With PET-MAD-S 1.6 (machine-learned potential), we obtain for Ti3Pt4 [I4/mmm, #139] a cell volume per atom of 16.0 A^3/atom.
Calculations on LaScGe2O7 [C2, #5] with GGA-PBEsol yield a cell volume per atom of 13.6 A^3/atom.